Calculated properties

| formula | case | theory | remark | result |
|---|---|---|---|---|
| a free-standing (111) film of 5 cation layers cut from non-polar orthorhombic (Pbcn) HfO2 | indexed on a 4.9 × 5.7 × 5.2 Å cell, with 2 H2O taken up on each face per 48 Å² cell | LDA on r2SCAN+rVV10 geometries | the same calculation in r2SCAN+rVV10 missed its lab check | E_surf (mean of both faces, relative to the crystal and free H2O at 0 K) 0.1 J m-2; adsorption energy per H₂O relative to the bare film (negative if favorable) -2.242 eV |
| vacuum-separated ZrO₂ (111) slab containing 4 cation planes and constructed from the nonpolar orthorhombic structure (space group Pbcn) | indices in the a, b, c = 5.0, 5.6, 5.2 Å setting, adsorbate-free | PBEsol on r2SCAN+rVV10 geometries | not checked against measurements; the Pbcn crystal isn't quite a minimum; it may have no barrier to the lower form; only metastable | E_surf (mean of both faces) 1.2 J m-2; energy with respect to the bulk monoclinic (P21/c) phase 626.5 meV per cation; absolute electrostatic potential energy difference between the vacuum regions on either side of the slab 0.00 eV |
| slab model of the tetragonal Hf₀.₅Zr₀.₅O₂ (001) surface (P42/nmc, free-standing, 2 cation layers) | Miller indices refer to a 3.6 × 3.6 × 5.2 Å cell, alternating Hf and Zr planes, clean surfaces, symmetry-constrained | LDA on r2SCAN+rVV10 geometries | not checked against measurements; keeps its phase only while its symmetry is held | E_surf (mean of both faces) 1.6 J m-2; energy with respect to the bulk monoclinic (P21/c) phase 1338.5 meV per cation; absolute electrostatic potential energy difference between the vacuum regions on either side of the slab 0.00 eV |